Calculated properties

Task: estimate the ωB97M-V/C-PCM//B3LYP-D4 result for the aqueous-phase reaction of H3PO4 with SiH2(SiH3)2 to form P(O)(OH)2(OSiH(SiH3)2) and H2 (1 molar in pure water, molecules treated as undissociated, explicit solvent omitted) (remark: checked against only a few measurements).
Answer: ΔG at 25 °C -44.3 kJ mol⁻¹

Q: What does r2SCAN-D4/SMD//B3LYP-D4 give for Si(NH2)3(N(SiH3)2) + H2O2 → Si(NH2)3(OOH) + SiH3(NHSiH3) (in water) (1 molar in pure water, molecules treated as undissociated, explicit solvent omitted) (remark: checked against only a few measurements)?
A: The ΔG at 25 °C is -32.1 kJ mol⁻¹.

Q: What does PBE0-D3(BJ)/SMD//B3LYP-D4 give for the aqueous reaction HF + GeHF(SiH3)2 → GeHF2(SiH3) + SiH4 (undissociated molecules at 1 mol/L in pure water, no explicit solvent) (remark: checked against only a few measurements; the continuum hydrates HF too weakly)?
A: The ΔG at 25 °C is -41.0 kJ mol⁻¹.

Task: estimate the LC-ωPBE-D3(BJ)/SMD//B3LYP-D4 result for the aqueous-phase reaction of Si(CH3)(OSiH3)3 with H3PO4 to form Si(CH3)(OSiH3)2(OP(O)(OH)2) and SiH3(OH) (1 molar in pure water, molecules treated as undissociated, explicit solvent omitted) (remark: checked against only a few measurements).
Answer: ΔG at 25 °C 6.7 kJ mol⁻¹